First-principles data

According to PBEsol on HSE06 geometries, Cu_Si in Si (charge +1, spin 1, about C3v symmetry, nucleus: Si with 4 Si at 2.35 to 2.36 Å, 5.94 Å from the atom with the most spin, mean of 6 alike) (remark: the ground state is unsure) has a net spin on the atom (in its Voronoi cell) of 0.029 electrons.
At the PBEsol on HSE06 geometries level, Fe_Si in 4H-SiC (4H polytype, charge +2, spin 1, on the hexagonal site of Si, about C3v symmetry, nucleus: Si with 4 C at 1.87 to 1.93 Å, 3.11 Å from the atom with the most spin, mean of 3 alike) (remark: may be spin-contaminated) shows a net spin on the atom (in its Voronoi cell) of 0.014 electrons.